Calculated properties

## ScAlN2 in P3m1, In substituting for Al (site 1 of 2), 1 in 8
B3PW91 results
calculated largest energy gap near the Fermi level: 4.679 eV
calculated ε(lowest unoccupied) − ε(highest occupied): 4.679 eV

## Sn₃Hf₂S₁₀ in P3̄m1, No. 164, neutral S-site vacancy (site 4 of 5), supercell of 45 atoms
DD-PBE0+SOC results
calculated largest energy gap near the Fermi level: 1.462 eV
calculated ε(lowest unoccupied) − ε(highest occupied): 1.462 eV

## monoclinic silver carbonate, Se dopant on a C site, x_Se = 25%
HSE06 results
remark: doubtful: it relaxed to a cell whose proportions differ from the given one's by over 8%
calculated largest energy gap near the Fermi level: 2.387 eV
calculated ε(lowest unoccupied) − ε(highest occupied): 2.387 eV
experiment: undoped Ag2CO3 (monoclinic, P21/m): band gap = 2.5 eV

## lithium bromide (LiBr) in F4̄3m, No. 216, Se dopant on a Br site, substituted fraction x = 1/27
DD-r²SCANH results
remark: doubtful
calculated largest energy gap near the Fermi level: 3.629 eV
experiment: undoped LiBr (Fm-3m): band gap = 7.9 eV

## RuLi₂Na₂O₄ in C2/m, No. 12, Hg dopant on a Li site, substituted fraction x = 1/6
HISS results
remark: not the ground state; doubtful
calculated largest energy gap near the Fermi level: 1.485 eV

## Bi₃Mg₄Cs in P4/mmm, No. 123
GW (G₀W₀@r²SCAN) results
calculated largest energy gap near the Fermi level: 1.052 eV
calculated ε(lowest unoccupied) − ε(highest occupied): 1.052 eV

## Zn₆Mn₆Ba₆Se₁₇S in Cm, No. 8
PBE0 results
remark: not the ground state
calculated largest energy gap near the Fermi level: 2.790 eV
calculated ε(lowest unoccupied) − ε(highest occupied): 2.790 eV
largest on-site spin moment: 4.673 Bohr magnetons

## W8SiSe15 in P3m1
HSE06 results
calculated largest energy gap near the Fermi level: 0.563 eV
calculated ε(lowest unoccupied) − ε(highest occupied): 0.563 eV